Computed values

DD-PBE0 on HSE06 geometries predicts that Tc on Ga's site in InGaZnO4 (P2/m) (Ga and Zn ordered in rows, charge 0, spin 2, about Cs symmetry, nucleus: Tc with 5 O at 2.00 to 2.20 Å, part of the defect and with the most spin) (remark: transition-metal guests' couplings missed their lab check; the orbital term is left out, and may be large) has an isotropic ⁹⁹Tc hyperfine coupling a of -249 MHz and an axial ⁹⁹Tc hyperfine coupling b (A∥ = a + 2b) of -28.2 MHz.